DFT results

compound; case; functional; remark; shortest Cl(adsorbate)-In(surface) bond length [Å]; shortest Al(adsorbate)-F(surface) bond length [Å]; largest change in Al–Cl bond distance upon adsorption [Å]; largest change in Al–C bond distance upon adsorption [Å]
AlMe2Cl adsorbed on fluorinated bixbyite In2O3(111), with 10.1 F per nm²; undissociated, 0.56 molecules/nm²; r2SCAN+rVV10; "one of several forms of this termination; a bond of the surface opens"; 2.50; 1.76; 0.254; 0.011